Computed values

Formula  Space group  Method  Bulk modulus [GPa]  lab value
rhombohedral Ga5P3As2  R3m, #160  GFN1-xTB (tight binding)  64  -
CsCl-type TlI  Pm-3m  LDA  28  TlI (Cmcm): bulk modulus 17.1 GPa